Computed values

compound  theory  remark  result
NbSi2(10-10)/BeS(110)  r²SCAN+rVV10  this method failed a lab check: work of separation  ideal work of separation 1.18 J/m2
MgF2(100)/CdTe(100), lattice match 2  r²SCAN+rVV10  -  ideal work of separation 0.347 J/m2; d_min (film–substrate) 2.50 angstrom; interfacial dipole 0.252 eV
Ru(10-11)/trigonal SiO2(10-10)  r²SCAN+rVV10  -  d_min (film–substrate) 2.09 angstrom
monolayer HfSe2 on Ti(11-20)  r²SCAN+rVV10  the sheet didn't stay whole  W_ad (unrelaxed) 2.71 J/m2; interlayer distance 1.71 angstrom; contact work function 3.25 eV; ΔE_vac on adding the sheet 1.55 eV